Computed values

amorphous In-Ga-Zn oxide (In:Ga:Zn = 2:1:2), Ga atom (bonded to 5 O; 3.44 Å from the defect) at interstitial H (charge -1; as H on metal; nearest metals Zn at 1.6 Å, Zn at 1.7 Å, Ga at 2.8 Å, Zn at 3.3 Å and Ga at 3.3 Å) by HSE06 on r2SCAN geometries (remark: such values missed their lab check; a learned potential made the glass; usually not the lowest form at this charge) -> quadrupole coupling C_Q of ⁷¹Ga -16.2 MHz
pair of neutral Sc and Co atoms in vacuum, lowest electronic state found, relative to the separate atoms by scalar-relativistic CCSD(T) (remark: not checked against measurements) -> interaction energy (0.5 Å apart) 1047.8 eV, interaction energy (0.6 Å apart) 535.9 eV, interaction energy (0.7 Å apart) 284.4 eV, interaction energy (0.8 Å apart) 159.0 eV, interaction energy (0.9 Å apart) 92.40 eV, interaction energy (1 Å apart) 54.01 eV